At the r2SCAN meta-GGA level, Np2Co2In (space group P4/mbm) shows a resistivity times mean free path along worst axis of 19.1 ×10⁻¹⁶ Ω m² and a spin polarisation of current of -44 %. According to r2SCAN meta-GGA, Ir3ScB4 (space group P6_3/m, #176) has a resistivity times mean free path along worst axis of 61.2 ×10⁻¹⁶ Ω m².